DFT results

formula & system & theory & remark & ¹⁷O QCC (C_Q) [MHz] \\
\hline
amorphous In-Ga-O with In:Ga = 1:1 & O atom (bonded to 2 In and 1 Ga at 1.80 to 2.18 Å), quenched structure 5, no defects & r2SCAN with semicore states & such values missed their lab check; a learned potential made the glass & 4.51 \\